Al substituting for Sc at the Σ5 (310)[001] symmetric tilt grain boundary in L12 Al3Sc, GB solute coverage = 0.95 atoms nm⁻² | RPBE (remark: not checked against measurements) | segregation energy from the same sort of site in bulk Al3Sc (negative if bound) (most stable site): -0.78 eV